Computed values

PBEsol at r²SCAN's lattice gives the B–Mn complex (B_Ga–Mn_Ga) in gallium mononitride (GaN) (q = -1, point group C1) a bond length B-N (the shortest at the defect) of 1.592 Å.